First-principles data

[DFT (PBE)] SnSiO4 (space group P-6m2), lattice fixed to that of GeSiO4: effective mass of electrons = 0.64 m0
[DFT (r2SCAN)] CuGaSSe (space group Pmm2): effective mass of electrons = 0.12 m0
[RPBE] magnesium germanium nitride (space group P21/c), (010) biaxial strain, ε∥ = +2%, ε⊥ = 0: effective mass of electrons = 0.22 m0
[rVV10] AlBN2 (space group Pmm2), at a pressure of 3 GPa: effective mass of electrons = 0.48 m0
[PBEsol+D3] Zn2SSe (space group P3m1): effective mass of electrons = 0.14 m0
[DFT (PBEsol)] LaHfTaO6 (space group P312): effective mass of electrons = 1.64 m0
[DFT (PBE)] MgZnO2 (space group Pm), +2% biaxial strain in the (010) plane: effective mass of electrons = 0.26 m0
[PBE+D3(BJ)] HfZrBr8 (hafnium zirconium bromide) (space group P2), lattice fixed to that of HfZrCl8: effective mass of electrons = 1.58 m0